Simulation summary

monoclinic ZrNbSe4 (zirconium niobium selenide) in C2/m, #12
functional: r2SCAN+rVV10
electrons per atom (filled shells, Zr 4d): 2.8
electrons per atom (filled shells, Nb 4d): 4.0
electrons per atom (filled shells, Se 4p): 4.4
band centre from the Fermi level (filled shells, Se 4p): -3.28 eV

tetragonal Al2Cu2PdNiHf2 in P-4m2, #115
functional: r2SCAN
colour CIELAB (L*): 71
colour CIELAB (a*): 7
colour CIELAB (b*): 6
colour CIELAB (C*): 9

tetragonal Hf-Fe-Ir compound Hf2FeIr in P4/mmm, #123
functional: r2SCAN
unscreened plasma energy of free electrons: 4.70 eV
least unscreened plasma energy over polarisations: 4.45 eV
lowest plasmon: 15.60 eV
sunlight absorbed by an opaque piece: 46 %
daylight through a 10 nm film: 28 %
width of hyperbolic range: 0.00 eV

tetragonal Y-Mg-Au-In compound Y2MgAu4In in P4/mmm, #123
functional: r2SCAN
volume: 20.8 Å³/atom

hexagonal Th-Ag-Sn compound ThAgSn in P6_3/mmc, #194
functional: r2SCAN
resistivity times mean free path along worst axis: 43.0 ×10⁻¹⁶ Ω m²

triclinic MnAgHF6 in P1, #1
functional: r2SCAN+U
energy above hull: 40 meV/atom
density: 4.12 g/cm³

tetragonal H10O8S in P-42_1c, #114
functional: r2SCAN+rVV10
formation energy: -1.15 eV/atom

orthorhombic Mn-Sn compound Mn2Sn in Pnma, #62
functional: r2SCAN
states at the Fermi level per eV per atom of its element (Mn 3d): 0.71
states at the Fermi level per eV per atom of its element (Sn 5s): 0.040
states at the Fermi level per eV per atom of its element (Sn 5p): 0.29

tetragonal Mg-Ni-In compound Mg3Ni4In in P4/mmm, #123
functional: r2SCAN
net magnetic moment: 0.14 μB/atom

RbPa2S5 in Immm
functional: r2SCAN+rVV10
net magnetic moment: 0.12 μB/atom

La8S11 in Cmcm
functional: r2SCAN+rVV10
volume: 26.8 Å³/atom

monoclinic Gd2K2Sb2Se9 in C2/m, #12, Mössbauer hyperfine parameters of 155Gd
functional: r2SCAN+rVV10
mean isomer shift against a source in SmPd3: 0.63 mm/s

monoclinic SnIrS (tin iridium sulfide) in P2_1/c, #14
functional: r2SCAN
mean electron effective mass: 0.63 m_e

monoclinic BiScIn2S6 (bismuth scandium indium sulfide) in P2_1/m, #11
functional: r2SCAN+rVV10
elastic constant (C46): -1.8 GPa

orthorhombic SnY4GeC in Cmcm, #63
functional: r2SCAN
mean Bader basin volume (Y): 17.0 Å³
mean Bader basin volume (Sn): 46.5 Å³
mean Bader basin volume (Ge): 42.5 Å³
mean Bader basin volume (C): 17.9 Å³

orthorhombic Mo-Rh-Pt compound Mo2Rh6Pt in Fmmm, #69
functional: r2SCAN
mean Bader charge (Mo): 0.97 e
mean Bader charge (Rh): -0.22 e
mean Bader charge (Pt): -0.61 e

K2SiS4 in C2/m
functional: r2SCAN+rVV10
electron density of states mass: 1.4 m_e
effective density of conduction states at 300 K: 4.3e+19 per cm³
distance to the next conduction band: 0.47 eV
hole mass: 1.4 m_e
hole density of states mass: 4.3 m_e
effective density of valence states at 300 K: 2.2e+20 per cm³

orthorhombic RbGeSbO5 in Pna2_1, #33
functional: r2SCAN
computed band gap: 3.20 eV

rhombohedral Ba7RhB6O18 in R-3, #148
functional: r2SCAN
effective density of valence states at 300 K: 5.8e+20 per cm³
distance to the next valence band of its spin: 0.16 eV
distance to the valence top of the other spin: 0.16 eV

trigonal TiNi2P2 (titanium nickel phosphide) in P-3m1, #164
functional: r2SCAN
absorption of a small sphere in water (400 to 700 nm): 15 μm²/μm³
absorption of a small sphere in water (700 to 1350 nm): 7.0 μm²/μm³

KCdRuCl6 in P312
functional: HSE06
computed band gap: 2.06 eV

orthorhombic Co2ScCP in Cmcm, #63
functional: r2SCAN
shear modulus: 94.2 GPa
Young's modulus: 245 GPa
Poisson ratio: 0.30
density: 5.92 g/cm³
hydrostatic bulk modulus: 202 GPa
universal anisotropy index: 0.35

hexagonal Hf5Sn3Ge (hafnium tin germanide) in P6_3/mcm, #193
functional: r2SCAN
nearest neighbours (Hf–Ge): 2.70 Å
nearest neighbours (Hf–Hf): 2.91 Å
nearest neighbours (Hf–Sn): 2.94 Å

monoclinic RhPd2Sb4 (rhodium palladium antimonide) in C2/m, #12, Mössbauer hyperfine parameters of 121Sb
functional: r2SCAN
mean isomer shift against InSb: -0.60 mm/s